First-principles data

Crystal & Space group & Case & Method & Remark & Result \\
\hline
alpha-Al2O3 & R-3c & Sb on Al's site, in its lowest form at each charge & HSE06 & not checked against measurements & ΔE^f (q = 0, hydrostatic, ΔV/V_0 = -1.5%) 346 meV; ΔE^f (q = 0, hydrostatic, ΔV/V_0 = +1.5%) -340 meV; E_form(ε_biax = -2%) − E_form(ε_biax = 0), (001) plane, q = 0 999 meV; E_form(ε_biax = +2%) − E_form(ε_biax = 0), (001) plane, q = 0 -936 meV; change in defect formation energy at -1% strain under uniaxial stress along [100], charge state 0 168 meV; change in defect formation energy at +1% strain under uniaxial stress along [100], charge state 0 -171 meV \\
hexagonal GaN & - & substitutional oxygen impurity at the nitrogen site complexed with a vacancy on the nitrogen sublattice, in its lowest form at each charge & HSE06 & not checked against measurements & ΔE^f (q = 0, hydrostatic, ΔV/V_0 = -1.5%) -31 meV; ΔE^f (q = 0, hydrostatic, ΔV/V_0 = +1.5%) 17 meV; E_form(ε_biax = -2%) − E_form(ε_biax = 0), (001) plane, q = 0 -178 meV; E_form(ε_biax = +2%) − E_form(ε_biax = 0), (001) plane, q = 0 -71 meV; formation enthalpy change of the defect in charge state 0 with uniaxial loading along [100] to -1% strain, preferred orientation -106 meV; formation enthalpy change of the defect in charge state 0 with uniaxial loading along [100] to +1% strain, preferred orientation -45 meV \\
anatase O2Ti & - & substitutional tin impurity at the titanium site, in its lowest form at each charge & HSE06 & not checked against measurements & ΔE^f (q = 0, hydrostatic, ΔV/V_0 = -1.5%) 141 meV; ΔE^f (q = 0, hydrostatic, ΔV/V_0 = +1.5%) -137 meV; E_form(ε_biax = -2%) − E_form(ε_biax = 0), (001) plane, q = 0 126 meV; E_form(ε_biax = +2%) − E_form(ε_biax = 0), (001) plane, q = 0 -103 meV; formation enthalpy change of the defect in charge state 0 with uniaxial loading along [100] to -1% strain, preferred orientation 26 meV; formation enthalpy change of the defect in charge state 0 with uniaxial loading along [100] to +1% strain, preferred orientation -19 meV \\
InGaZnO4 (indium gallium zinc oxide) & P2/m, no. 10 & substitutional tungsten impurity at the gallium site, with its cations ordered, in its lowest form at each charge & HSE06 & the supercell may bias an open shell's anisotropy; not checked against measurements & formation energy change ΔE_form at the VBM for defect charge +1 and a -1.5% hydrostatic change in cell volume 143 meV; change in defect formation energy at -2% biaxial strain in the (001) plane for charge state +1, with the Fermi level at the VBM -62 meV; ΔE_f (q = +1, E_F = E_VBM) at -1% strain under uniaxial stress along [100] -10 meV; ΔE_f (q = +1, E_F = E_VBM) at +1% strain under uniaxial stress along [100] 9 meV \\
Ni & Fm-3m & Ga on Ni's site & RPBE & this method missed its lab check & ΔE^f (hydrostatic, ΔV/V_0 = -1.5%) 41 meV; ΔE^f (hydrostatic, ΔV/V_0 = +1.5%) -40 meV; E_f(ε) − E_f(0) for biaxial strain ε = -2% in the (111) plane 78 meV; E_f(ε) − E_f(0) for biaxial strain ε = +2% in the (111) plane -75 meV; change in defect formation energy at -1% strain under uniaxial stress along [100] 7 meV; change in defect formation energy at +1% strain under uniaxial stress along [100] -8 meV \\
diamond-cubic Ge & Fd-3m & Sb on Ge's site, in its lowest form at each charge & HSE06 & - & formation energy change ΔE_form at the VBM for defect charge +1 and a -1.5% hydrostatic change in cell volume 85 meV; formation energy change ΔE_form at the VBM for defect charge +1 and a +1.5% hydrostatic change in cell volume -82 meV; change in defect formation energy at -2% biaxial strain in the (001) plane for charge state +1, with the Fermi level at the VBM 248 meV; change in defect formation energy at +2% biaxial strain in the (001) plane for charge state +1, with the Fermi level at the VBM 36 meV; ΔE_f (q = +1, E_F = E_VBM) at -1% strain under uniaxial stress along [110] 104 meV; ΔE_f (q = +1, E_F = E_VBM) at +1% strain under uniaxial stress along [110] 8 meV \\
rocksalt MgO & - & substitutional iron impurity at the magnesium site, in its lowest form at each charge & HSE06 & the supercell may bias an open shell's anisotropy; not checked against measurements & formation energy change ΔE_form at the VBM for defect charge +1 and a -1.5% hydrostatic change in cell volume 9 meV; formation energy change ΔE_form at the VBM for defect charge +1 and a +1.5% hydrostatic change in cell volume -7 meV; change in defect formation energy at -2% biaxial strain in the (001) plane, most favorable orientation, charge state +1, Fermi level at the VBM 68 meV; change in defect formation energy at +2% biaxial strain in the (001) plane, most favorable orientation, charge state +1, Fermi level at the VBM 15 meV; change in defect formation energy at -1% strain under uniaxial stress along [110] for charge state +1, most favorable orientation, Fermi level at the VBM 36 meV; change in defect formation energy at +1% strain under uniaxial stress along [110] for charge state +1, most favorable orientation, Fermi level at the VBM 42 meV \\
β-Ga2O3 & C2/m & Hg on Ga's site, in its lowest form at each charge & HSE06 & the supercell may bias an open shell's anisotropy; not checked against measurements & ΔE^f (q = 0, hydrostatic, ΔV/V_0 = -1.5%) 192 meV; ΔE^f (q = 0, hydrostatic, ΔV/V_0 = +1.5%) -188 meV; E_form(ε_biax = -2%) − E_form(ε_biax = 0), (001) plane, q = 0 376 meV; E_form(ε_biax = +2%) − E_form(ε_biax = 0), (001) plane, q = 0 -395 meV; change in defect formation energy at -1% strain under uniaxial stress along [100], charge state 0 16 meV; change in defect formation energy at +1% strain under uniaxial stress along [100], charge state 0 -18 meV \\
wurtzite AlN & - & aluminum-on-nitrogen antisite defect, in its lowest form at each charge & HSE06 & not checked against measurements & formation energy change ΔE_form at the VBM for defect charge -1 and a -1.5% hydrostatic change in cell volume 439 meV; formation energy change ΔE_form at the VBM for defect charge -1 and a +1.5% hydrostatic change in cell volume -435 meV; change in defect formation energy at -2% biaxial strain in the (001) plane for charge state -1, with the Fermi level at the VBM 904 meV; change in defect formation energy at +2% biaxial strain in the (001) plane for charge state -1, with the Fermi level at the VBM -1018 meV; change in defect formation energy at -1% strain under uniaxial stress along [100] for charge state -1, most favorable orientation, Fermi level at the VBM 114 meV; change in defect formation energy at +1% strain under uniaxial stress along [100] for charge state -1, most favorable orientation, Fermi level at the VBM -220 meV \\
CsCl-type AlRu & - & substitutional cadmium impurity at the ruthenium site & PBEsol & not checked against measurements & ΔE^f (hydrostatic, ΔV/V_0 = -1.5%) 124 meV; ΔE^f (hydrostatic, ΔV/V_0 = +1.5%) -124 meV; E_f(ε) − E_f(0) for biaxial strain ε = -2% in the (001) plane 177 meV; E_f(ε) − E_f(0) for biaxial strain ε = +2% in the (001) plane -163 meV; change in defect formation energy at -1% strain under uniaxial stress along [100] 30 meV; change in defect formation energy at +1% strain under uniaxial stress along [100] -29 meV \\
c-In2O3 & - & substitutional iron impurity at the indium site, in its lowest form at each charge & HSE06 & the supercell may bias an open shell's anisotropy; not checked against measurements & formation energy change ΔE_form at the VBM for defect charge +2 and a -1.5% hydrostatic change in cell volume -143 meV; formation energy change ΔE_form at the VBM for defect charge +2 and a +1.5% hydrostatic change in cell volume 132 meV; change in defect formation energy at -2% biaxial strain in the (001) plane, most favorable orientation, charge state +2, Fermi level at the VBM -134 meV; change in defect formation energy at +2% biaxial strain in the (001) plane, most favorable orientation, charge state +2, Fermi level at the VBM 226 meV; change in defect formation energy at -1% strain under uniaxial stress along [110] for charge state +2, most favorable orientation, Fermi level at the VBM -50 meV; change in defect formation energy at +1% strain under uniaxial stress along [110] for charge state +2, most favorable orientation, Fermi level at the VBM 8 meV \\
B1 CTa & - & substitutional cadmium impurity at the tantalum site & PBEsol & not checked against measurements & ΔE^f (hydrostatic, ΔV/V_0 = -1.5%) 133 meV; ΔE^f (hydrostatic, ΔV/V_0 = +1.5%) -134 meV; E_f(ε) − E_f(0) for biaxial strain ε = -2% in the (001) plane 267 meV; E_f(ε) − E_f(0) for biaxial strain ε = +2% in the (001) plane -319 meV; change in defect formation energy at -1% strain under uniaxial stress along [100] 60 meV; change in defect formation energy at +1% strain under uniaxial stress along [100] -69 meV \\